Calculations on tetragonal Rb₃OsO₄ (rubidium osmium oxide) (space group I4/mmm) with MACE-MPA-0 (machine-learned potential) (remark: without LO-TO splitting) yield an ω_max(Γ) of 748 cm^-1. Calculations on hexagonal Zr₂N₂Te (space group P6₃/mmc) with PET-OMAD-S (machine-learned potential) (remark: without LO-TO splitting) yield an ω_max(Γ) of 569 cm^-1. Calculations on orthorhombic Mo-Pt-Co compound Mo₃Pt₄Co (space group Cmm2) with DFT-PBEsol (remark: without LO-TO splitting) yield an ω_max(Γ) of 221 cm^-1. Calculations on half-Heusler CuMgSb (+3% biaxial strain parallel to (001)) with DFT-r2SCAN (remark: without LO-TO splitting) yield an ω_max(Γ) of 229 cm^-1. With LC-ωPBE, we obtain for triclinic Ga₂MgS₂Se₂ (space group P1) (remark: without LO-TO splitting) an ω_max(Γ) of 382 cm^-1. Calculations on In4AlAs2Sb3 (space group Imm2) with DFT-PBEsol (remark: without LO-TO splitting) yield an ω_max(Γ) of 311 cm^-1. Calculations on NiAl3 (space group Pmmm) (+0.8% biaxial strain in the (001) plane) with DFT-PBEsol (remark: without LO-TO splitting) yield an ω_max(Γ) of 387 cm^-1. With PET-OMat-S (machine-learned potential), we obtain for tetragonal VPd₂Ge (vanadium palladium germanide) (space group I4/mmm) (remark: not the ground state; without LO-TO splitting) an ω_max(Γ) of 225 cm^-1. With PET-OMat-S (machine-learned potential), we obtain for orthorhombic Sn₄Cd₄Se₇Te (space group Pmm2) (remark: without LO-TO splitting) an ω_max(Γ) of 170 cm^-1. Calculations on triclinic C₁₄H₁₄B₂N₂O₁₂Pt (space group P-1) (P = 4.5 GPa) with rVV10 (remark: doubtful: the cell isn't fully relaxed; without LO-TO splitting) yield an ω_max(Γ) of 3422 cm^-1. With DFT-PBEsol, we obtain for MgS2 (space group Pa-3) (remark: without LO-TO splitting) an ω_max(Γ) of 490 cm^-1. With MACE-MPA-0 (machine-learned potential), we obtain for Ga2AlB2As5 (space group Imm2) (remark: without LO-TO splitting) an ω_max(Γ) of 425 cm^-1.